Computed values

- TiCu2Al (P63/mmc), -0.75% biaxial strain in the (0001) plane: revTPSS density of states within about 0.2 eV of the Fermi level 0.435 states/eV per atom
- Ca2MgPt4Al3 (P-4m2): PBEsol+SOC density of states within about 0.2 eV of the Fermi level 0.443 states/eV per atom
- PdCu8 (I4/mmm): LDA (remark: doubtful: the k-mesh, or the interpolation on it, may be too coarse) density of states within about 0.2 eV of the Fermi level 0.289 states/eV per atom
- HfCo7 (P-6m2): BLYP density of states within about 0.2 eV of the Fermi level 1.144 states/eV per atom, spin polarisation near the Fermi level -56.86 %, largest spin moment on one atom 1.463 μB
- Ni3CuAl3 (R3m): r2SCAN density of states within about 0.2 eV of the Fermi level 0.858 states/eV per atom
- ReIr8 (I4/mmm): HSE12 density of states within about 0.2 eV of the Fermi level 0.422 states/eV per atom
- Ti5WRu4 (P4/mmm): LDA density of states within about 0.2 eV of the Fermi level 0.479 states/eV per atom
- Pu2Rh2In (P4/mbm): HSE06 density of states within about 0.2 eV of the Fermi level 0.362 states/eV per atom, spin polarisation near the Fermi level -2.52 %, largest spin moment on one atom 4.680 μB
- Ti2Pd3NiGe3 (Amm2), +3% biaxial strain in the (001) plane, other dimensions held: r2SCAN density of states within about 0.2 eV of the Fermi level 0.910 states/eV per atom, energy relative to the unstrained cell 26.86 meV/atom, mean in-plane stress, positive in tension 8.955 GPa
- WCuAl (Imma): LDA density of states within about 0.2 eV of the Fermi level 0.306 states/eV per atom
- ordered Fe3Ga0.5In0.5 (P4/mmm): HSE12s (remark: doubtful: it relaxed to a cell whose proportions differ from the given one's by over 8%) density of states within about 0.2 eV of the Fermi level 0.418 states/eV per atom, spin polarisation near the Fermi level -38.35 %, largest spin moment on one atom 3.311 μB
- CuInSn (R-3m): PBEsol density of states within about 0.2 eV of the Fermi level 0.421 states/eV per atom
- ScTa2Ga4 (I4/mmm), -0.75% biaxial strain parallel to (001): r2SCAN+SOC density of states within about 0.2 eV of the Fermi level 0.345 states/eV per atom, energy relative to the unstrained cell 1.827 meV/atom, mean in-plane stress, positive in tension -2.287 GPa
- Mn3Fe3Pt2Ni2 (P4mm), at 6 GPa: r2SCAN density of states within about 0.2 eV of the Fermi level 0.644 states/eV per atom, spin polarisation near the Fermi level -13.09 %, largest spin moment on one atom 3.767 μB
- Co2PtNi (P4/mmm): LDA density of states within about 0.2 eV of the Fermi level 1.124 states/eV per atom, mean Fermi velocity 3.163 10⁵ m/s, spin polarisation near the Fermi level -59.07 %, largest spin moment on one atom 1.718 μB
- CaCrF6 (Fm-3m), lattice parameters set to CaTiF6 values: r2SCAN density of states within about 0.2 eV of the Fermi level 0.948 states/eV per atom, spin polarisation near the Fermi level 100 %, largest spin moment on one atom 2.021 μB